Task: estimate the harmonic transition-state theory on rev-vdW-DF2 result for the reaction Ti(CH3)Cl3* → Ti(CH2)Cl3* + H* on Al-terminated γ-TiAl(110) precovered with 6.6 C2H5 per nm² (1.37 nm² cell) (remark: this method missed its lab check on clean surfaces' barriers; the surface itself rearranges; an adsorbed state may be short-lived; the layer rearranges into a higher form than its reference, and a lower one may exist; may include a further rebuilding of the surface; may be too fast, as any rise to the separated fragments isn't counted).
Answer: log10 of the rate constant of the forward reaction in s⁻¹ at 200 °C -15.9, log10 of the rate constant of the forward reaction in s⁻¹ at 300 °C -11.1 and log10 of the rate constant of the forward reaction in s⁻¹ at 400 °C -7.7

Q: What does HSE06 on r2SCAN geometries give for an O atom (bonded to 3 Zn; 3.19 Å from the defect) at an O vacancy with one H 2.2 Å away (charge -1; as H on metal; the missing O was bonded to 4 Zn; the metals nearest to the vacant site are Zn at 1.6 Å, Zn at 1.6 Å, Zn at 1.9 Å, Zn at 2.3 Å and Zn at 3.4 Å) in a-InZnO (In:Zn = 1:5) (remark: such values missed their lab check; a learned potential made the glass; it may ionize in a larger cell; metals trap two of the electrons, and in HSE06 such forms are almost never as stable as charge +1)?
A: The oxygen-17 quadrupolar coupling C_Q is 4.99 MHz.

Task: estimate the r2SCAN result for an In atom (bonded to 6 O; 2.68 Å from the defect) at interstitial H (charge -1; as a hydroxyl; nearest metals In at 2.6 Å, In at 2.6 Å, In at 2.7 Å, Ga at 3.1 Å and In at 3.1 Å) in amorphous phase of In-Ga-Zn-O with 4:1:1 cation stoichiometry (remark: such values missed their lab check, which had only other elements; a learned potential made the glass; metals trap two of the electrons, and in HSE06 such forms are almost never as stable as charge +1; includes a lasting rearrangement of the glass).
Answer: ¹¹⁵In NQCC (C_Q) 173 MHz and EFG asymmetry parameter η 0.30

Task: estimate the PBEsol result for the band of the torsion of OH bonded to Si (one mode per cell) at the reacting site before the step O-H* + SiMe3(NEt2) → O-SiMe2(NEt2)* + CH4 on amorphous SiO2 with 4.1 OH per nm² (1.5 nm² cell) (remark: not checked against measurements; one small patch, and a learned potential made the glass; less sure, as it couples to atoms that were held).
Answer: integrated IR absorption intensity per cell, polarised along the surface normal 9.4 km/mol

Task: estimate the ωB97X-D3(BJ) result for the transition state of the gas-phase ligand exchange SiH2I2 + Al(N(CH3)2)3 → SiHI2N(CH3)2 + AlH(N(CH3)2)2 (singlet path).
Answer: breaking Si–H bond length 1.49 Å, Mayer bond index of the breaking Si···H bond 0.77, breaking Al–N bond length 1.83 Å, Mayer bond index of the breaking Al···N bond 0.91, bond-forming Si···N distance 2.59 Å and Mayer bond order of the forming Si-N bond 0.21

Task: estimate the LAK on r2SCAN geometries result for an O atom (bonded to 4 Zn; 3.45 Å from the defect) at an O vacancy (charge +2; the missing O was bonded to 1 In and 3 Zn; nearest metals Zn at 2.1 Å, Zn at 2.1 Å, In at 2.5 Å, Zn at 2.8 Å and In at 3.3 Å) in a-InZnO (In:Zn = 1:3) (remark: such values missed their lab check; a learned potential made the glass).
Answer: oxygen-17 quadrupolar coupling C_Q -1.77 MHz

Task: estimate the binary-encounter-Bethe (BEB) theory on G0W0 levels//ωB97X-D3(BJ) result for gaseous SbCl (name: antimony monochloride) (remark: not checked against measurements).
Answer: k_iz (Maxwellian, T_e = 2 eV) 5.3e-16 m³/s, k_iz (Maxwellian, T_e = 3 eV) 3.4e-15 m³/s, k_iz (Maxwellian, T_e = 5 eV) 1.8e-14 m³/s and k_iz (Maxwellian, T_e = 10 eV) 7.7e-14 m³/s

Task: estimate the LAK on r2SCAN geometries result for an O atom (bonded to 2 Ga and 1 Zn; 3.59 Å from the defect) at interstitial H (charge -1; as H on metal; nearest metals Ga at 1.7 Å, Zn at 1.9 Å, Zn at 2.6 Å, Ga at 3.1 Å and Ga at 3.3 Å) in amorphous phase of In-Ga-Zn-O with 1:4:1 cation stoichiometry (remark: such values missed their lab check; a learned potential made the glass; usually not the lowest form at this charge).
Answer: oxygen-17 quadrupolar coupling C_Q 4.32 MHz